## Sr3Ir4Sn4 (I-43m, cubic)
r²SCAN results
crystallographic density Dx: 9.37 g cm⁻³
energy relative to competing phases: -27 meV/atom
cohesive energy per atom: 4.85 eV per atom
DOS(EF): 0.69 per eV per atom

## KBS2 (R-3c)
r²SCAN results
highest Γ-point phonon frequency without LO–TO splitting: 952 cm^-1
dominant Raman peak position (120–400 cm⁻¹ window): 314 cm^-1
Raman scattering efficiency of the strongest peak in the 120–400 cm⁻¹ range: 154.5 10⁻⁹ per cm and steradian
total Raman scattering efficiency in the 120–400 cm⁻¹ range (excluding LO modes): 355.2 10⁻⁹ per cm and steradian
integrated intensity of the strongest Raman peak between 120 and 400 cm⁻¹ relative to the whole spectrum: 18 %

## YbGa2 (Fd-3m, cubic)
r²SCAN results
crystallographic density Dx: 8.93 g cm⁻³
cohesive energy per atom: 3.13 eV per atom
DOS(EF): 0.717 per eV per atom

## Ba2Pt3 (Cmce, orthorhombic)
r2SCAN+rVV10 results
net magnetic moment μ: 0.00 Bohr magnetons per atom